Calculated properties

r2SCAN+rVV10 predicts that the (100) surface of Ca2Ni (Cmcm) (8.3 Å film) has an average DOS within approximately ±0.2 eV of the Fermi level of 0.823 states/eV per atom.
DFT-r2SCAN predicts that a neutral Al vacancy (VAl) (next to 5 Al, 1 Nb, 4 Ni and 4 Ru) in Nb-Ru-Ni-Al compound Nb2Ru3Ni3Al4 (P1, no. 1) (36 atoms/cell) has a maximum host-atom displacement of 0.108 Å.
DFT-HSE06 predicts that the (100) face of Nb-Mo compound Nb7Mo (I4/mmm, no. 139) (d_slab = 11.5 Å) has an average DOS within approximately ±0.2 eV of the Fermi level of 0.913 states/eV per atom.
EV93 predicts that the (010) surface of TiTaMo4 (Cmmm) (19.1 Å film) has an average DOS within approximately ±0.2 eV of the Fermi level of 1.054 states/eV per atom.
DFT-PBEsol predicts that the (101) face of lanthanum chromium nitride (La3Cr2N6) (I4/mmm, no. 139) (d_slab = 7.5 Å) has a vacuum work function of 3.50 eV.
HSE06+SOC predicts that CaMgSc4O8 (R3m) has a calculated largest Eg near the Fermi energy of 5.669 eV and a calculated HOMO-LUMO energy gap ΔEHL of 5.669 eV.
DFT-r2SCAN gives a neutral P vacancy (VP) (site 3 of 3) in InAl3P3As (Pmm2, no. 25) (64 atoms/cell) a net μ_spin per cell of 1 μB and a highest spin moment of any atom of 0.065 μB.
r2SCAN+SOC gives Pt substituting for Cu in Cu2GeTe3 (Cm) (1 in 10) (remark: doubtful: it includes the strain energy of another functional's geometry) a substitution energy of 0.45 eV.